Simulation summary

compound	space group	method	remark	E_form [eV atom⁻¹]
Cu4SnSiSe2Te4	Cm, monoclinic	PET-OMAD-S (machine-learned potential)	-	-0.11
Cu8Ti2Pt	C2/m, monoclinic	PET-OMat-S (machine-learned potential)	-	-0.09
AgInZrTe3	P21/m, monoclinic	DFT-LDA	doubtful: it includes the strain energy of another functional's geometry	-0.50
Y4BiP3S4	I-42m, tetragonal	HSE	-	-1.64
MgZnGe4O10	C2, monoclinic	GGA-PBEsol	-	-1.85
LiScSi2O6 clinopyroxene	C2/c, monoclinic	MACE-MPA-0 (machine-learned potential)	-	-3.08
In4Au8Bi3Sb	Fmm2, orthorhombic	GGA-PBEsol	-	-0.13
YCuS2	P3m1, trigonal	HSE	-	-1.59